Simulation summary

[transition-state theory on rev-vdW-DF2//r2SCAN+rVV10] amorphous SiO2 with 4.1 OH/nm², (cyclopentadienyl)tris(dimethylamido)hafnium adsorbed on a full inhibitor layer of benzotriazole (bound by benzotriazole + OH* → C6H4N3* + H2O; 2.1 per nm²), 1.45 nm² cell (remark: not checked against measurements; one patch of a glass that a learned potential made; the slab has a lower form; with estimated vibrations): Arrhenius desorption activation energy of the intact molecule at 250 °C = 0.79 eV, log10 of the rate constant for non-dissociative desorption in s⁻¹ at 150 °C = 9.6, log10 of the rate constant for non-dissociative desorption in s⁻¹ at 250 °C = 11.5, log10 of the rate constant for non-dissociative desorption in s⁻¹ at 350 °C = 12.7
[binary-encounter-Bethe (BEB) theory on Hartree-Fock orbitals with an ωB97M-V threshold] gaseous Mg(O2CH), name: (formato)magnesium (remark: not checked against measurements): electron-impact total ionization cross section (TICS) at 8 eV = 0.321 Å², electron-impact total ionization cross section (TICS) at 10 eV = 0.915 Å², electron-impact total ionization cross section (TICS) at 12 eV = 1.37 Å², electron-impact total ionization cross section (TICS) at 15 eV = 2.09 Å², electron-impact total ionization cross section (TICS) at 20 eV = 3.33 Å², electron-impact total ionization cross section (TICS) at 30 eV = 5.21 Å²
[HSE06] oxygen vacancy in TiN(001)/a-Ta2O5/TiN(001) stack (+5.2 O/nm²), 2.0 Å from the electrode's outer plane at interface 1, at a site bonded to 1 Ta + 1 Ti, 8.6×10¹³ per cm² (remark: one site in one model; not checked against measurements): formation energy at the Fermi energy of the electrode, using the O2 molecule as the chemical potential reference = 3.79 eV, energy change for transferring the O from this site into the electrode in place of an inner N, which shifts towards or into the interface (negative when favourable) = 4.02 eV, energy change on transferring O from this site to a pre-existing N vacancy in the gate metal (negative if favorable) = -0.48 eV, energy change on moving this site's O atom to the closer interface (negative if energetically favorable) = 2.70 eV
[PBEsol (partly with r2SCAN force constants) + T-matrix and Boltzmann transport] m-HfO2, P-for-Hf substitution (PHf), charge -1, P relaxed off the site, no free-carrier scattering, 1e20 defects/cm³, averaged over directions (remark: the same calculation in r2SCAN missed its lab check on dopants that give free carriers; the defect's scattering is probably a little low; the host's anharmonic force constants fit less well than usual): lattice thermal conductivity at 300 K with defect scattering from force-constant changes only = 10.9 W/mK
[optB88-vdW//rev-vdW-DF2] elementary step CH3CH(CH3)CH3* → CH3CH(CH2)CH3* + H* at the Al/Sc-terminated (111) surface of Al3Sc (remark: not checked against measurements): reaction energy relative to isolated adsorbed species, without coadsorbate interactions = 0.20 eV
[r2SCAN+rVV10] clean 2×1-reconstructed Si(001) surface with one C impurity just beneath the reaction site, reaction SiH3CH3(g) → SiH2CH3* + H* (dissociative adsorption) at the two atoms of one dimer (bare Si and bare Si), 2.36 nm² cell (remark: this method missed its lab check on barriers): activation barrier from the adsorbed state = 0.28 eV, energy of the transition state above the separated reactants = -0.29 eV, reverse barrier = 2.17 eV
[r2SCAN+rVV10] orthorhombic antipolar Hf0.5Zr0.5O2 (space group No. 61, Pbca) containing carbon on 12.5% of its cation sites, stress-free, one quasi-random Hf14Zr14C4O64 cell: effective coordination number (ECN) of O = 2.8, mean bond length of oxygen atoms = 1.959 Å
[harmonic transition-state theory on rev-vdW-DF2] dissociation of adsorbed RhCl(CO)2 into adsorbed Rh(CO)2 and an adsorbed Cl atom on Si-terminated MnP-type RhSi(011) (axes b < a < c) (remark: this method missed its lab check on barriers; it probably has a faster way to split): log10(kf/s⁻¹) at 200 °C = 11.2, log10(kf/s⁻¹) at 300 °C = 11.5, log10(kf/s⁻¹) at 400 °C = 11.7, 300 °C reverse rate constant per site at unit coverages, log10(k/s⁻¹) = 5.1, reactive sticking coefficient at 300 °C (log10) = 0.0
[r2SCAN+rVV10//rev-vdW-DF2] orthorhombic IrF6 (remark: not checked against measurements; open d shells are described poorly without a U): Gibbs formation energy at 200 °C under 1 bar F2, from solid Ir, harmonic phonons = -1.320 eV atom⁻¹, Gibbs formation energy at 300 °C under 1 bar F2, from solid Ir, harmonic phonons = -1.257 eV atom⁻¹, Gibbs formation energy at 400 °C under 1 bar F2, from solid Ir, harmonic phonons = -1.195 eV atom⁻¹
[r2SCAN+rVV10] otherwise unpassivated Si(001)-(2×1), reaction Ga(C2H5)2* → GaC2H5* + H* + C2H4(g) (β-hydride elimination; the group's β H atom goes to a surface Si atom that is three or more bonds from its site) at the two atoms of one dimer (Si-Ga(C2H5)2 and Si-H), 2.36 nm² cell (remark: not checked against measurements; the initial surface has a lower form; the surface rearranged as it relaxed): energy change of reaction, final state = separated products = -0.05 eV, energy change of reaction up to the adsorbed products = -0.50 eV
[r2SCAN+rVV10] acetic acid adsorbed on GaN(0001), with OH on three in four of the top Ga atoms and H2O on the rest, coverage 0.95 per nm², intact (remark: the slab has an unscreened polarization field; the surface is metastable, as it has a lower form): shortest hydrogen-to-acceptor distance, O-H···O, with the H from the adsorbate = 1.50 Å, largest change in O–H bond distance upon adsorption = 0.058 Å, largest change in C–O bond distance upon adsorption = -0.027 Å, largest change in C–H bond distance upon adsorption = 0.007 Å
[r2SCAN on r2SCAN+rVV10 geometries] unsupported 8-cation-layer ZrO2 (100) slab cleaved from the tetragonal P42/nmc phase, indexed on a 3.6 × 3.6 × 5.2 Å cell, with 2 × (O replaced by 2 F) on each face per 37 Å² cell (remark: not checked against measurements): surface energy σ (mean of both faces, relative to the crystal and free HF and H2O at 0 K) = -0.5 J/m2, energy measured from bulk monoclinic (P21/c) and reservoirs of free HF and H2O at 0 K = -66.9 meV per cation, parent bulk phase energy with the monoclinic (P21/c) bulk set to zero = 79.8 meV per cation, absolute value of the vacuum-level discontinuity across the film = 0.00 eV
[RPBE//rev-vdW-DF2] step c-[CH2CH2CH2CH2CH2CH2CHCH](ad) → c-[CH2CH2CH2CHCH2CH2CHCH](ad) + H(ad) on the Si-terminated (011) facet of PtSi (b < a < c): Ea from the adsorbed reactant = 2.69 eV, ETS relative to the gas-phase reactant = 1.76 eV
[r2SCAN] GaAs (space group F-43m), ordered alloy with B on 1 of 8 Ga sites, neutral Ga7BAs8 cell of symmetry F-43m, in shear on (111) along [11-2], other stresses relaxed: true stress in shear at 42% strain = 6.32 GPa
[r2SCAN+rVV10] antipolar orthorhombic (Pbca) HfO2 with B on 6.25% of the cation sites and compensating vacancies on 1.56% of the O sites, stress-free, one quasi-random Hf30B2O63 cell: Q_Bader(B), mean = 2.42 e, Q_Bader(Hf), mean = 2.73 e, Q_Bader(O), mean = -1.38 e
[PBEsol] La,Ti-codoped polar orthorhombic (Pca2_1) Hf0.5Zr0.5O2 with La on 6.25% and Ti on 3.12% of the cation sites and compensating vacancies on 1.56% of the O sites, stress-free, one quasi-random Zr15Hf14La2TiO63 cell, uniform polarization reversal with the polar and spacer layers swapping roles (remark: not checked against measurements): ferroelectric switching barrier = 34.9 meV per formula unit, energy difference between the reversed and initial states at fixed dopant positions = 2.3 meV per formula unit, spontaneous polarization Ps (half the switched charge along c) = 48.1 μC cm⁻²
[ωB97X-D3(BJ)] pre-reaction complex of the gas-phase protolysis AlCl3 + HN(CH3)2 → Al(N(CH3)2)Cl2 + HCl, singlet: distance between the Al and Cl atoms whose bond is broken in the reaction = 2.11 Å, Mayer bond order of the reaction's scissile Al–Cl bond = 1.14, distance between the H and N atoms whose bond is broken in the reaction = 1.02 Å, Mayer bond order of the reaction's scissile H–N bond = 0.93, r_Al–N (bond formed during the reaction) = 1.99 Å, Mayer bond order for the aluminum–nitrogen bond established in the course of the reaction = 0.63
[LAK on r2SCAN geometries] amorphous InGaZnO4, Ga atom (bonded to 5 O at 1.91 to 2.01 Å), defect-free, quenched sample 6 (remark: such values missed their lab check; a learned potential made the glass): C_Q (e²qQ/h) of ⁷¹Ga = 22.3 MHz
[harmonic transition-state theory on r2SCAN+rVV10//rev-vdW-DF2] CH3CH(CH3)CH3(a) → CH3CH(CH2)CH3(a) + H(a) on the Al-terminated (001) face of θ-CuAl2 (remark: the same calculation in rev-vdW-DF2 missed its lab check on barriers): log10(kf/s⁻¹) at 200 °C = -1.6, log10(kf/s⁻¹) at 300 °C = 0.8, log10(kf/s⁻¹) at 400 °C = 2.4, 300 °C reverse rate constant per site at unit coverages, log10(k/s⁻¹) = 4.1, reactive sticking coefficient at 300 °C (log10) = -11.6
[harmonic transition-state theory on RPBE//rev-vdW-DF2] the reaction CH3CH2C(O)CHCCHC* + O* → CH3CHC(O)CHCCHC* + OH* on Ru(0001) (remark: the barrier may be too low, as DFT didn't follow the whole path): log10 of the forward reaction rate per site in s⁻¹ at unit coverages and 200 °C = 1.6, log10 of the forward reaction rate per site in s⁻¹ at unit coverages and 300 °C = 3.6, log10 of the forward reaction rate per site in s⁻¹ at unit coverages and 400 °C = 5.0, 300 °C reverse rate constant per site at unit coverages, log10(k/s⁻¹) = 9.6
[PBEsol on rescaled r2SCAN geometries] cubic CoSi (space group P213): bulk DOS at the Fermi level = 0.159 states/(eV atom)
[r2SCAN ΔSCF on r2SCAN+rVV10 geometries] clean β-Si3N4(10-10) slab, Hf atom (in Cl2Hf; bonded to 2 Cl, and to 3 N of the surface) of reacted HfCl4 (split into Cl2Hf (on N and Si) and 2 × Cl (on Si)), coverage 0.76 per nm² (remark: not checked against measurements; other products may be lower; less sure for a transition metal in a compound): initial-state contribution to the hafnium 4f7/2 chemical shift from hafnium with 4 bonded chlorine neighbours in HfCl4 vapour = 0.20 eV
[optB88-vdW//rev-vdW-DF2] MoO adsorbed on Mo(321) precovered with 16.2 Si per nm², 1.11 nm² cell (remark: the same calculation in rev-vdW-DF2 missed its lab check on clean surfaces): formation energy, ΔE_form, using solid Mo, H2O gas and H2 gas as references = -0.87 eV, coverage-induced change in adsorption energy from the clean surface (positive if weaker) = 0.71 eV
[r2SCAN] Cl impurity at the Sigma 11 (113) symmetric tilt boundary about [1-10] in fcc Cu, substituting for Cu 2.2 Å from the boundary plane, one solute atom per 0.85 nm² (remark: this method missed its lab check): dopant or impurity segregation energy, bulk Cu substitutional site as zero (negative if trapped) = -0.18 eV